Calculated properties

## the reaction Ru(C2H5)Cp(CO)2* → Ru(C2H4)Cp(CO)2* + H* on Ru(0001) precovered with 3.1 C2H5 per nm², 1.59 nm² cell
optB88-vdW//rev-vdW-DF2 results
remark: the same calculation in rev-vdW-DF2 missed its lab check on clean surfaces' barriers; the barrier may be too high, as the path starts above the reactants' lowest state; any barrier to entering the layer is left out
apparent activation energy relative to the gas-phase reactant: -1.68 eV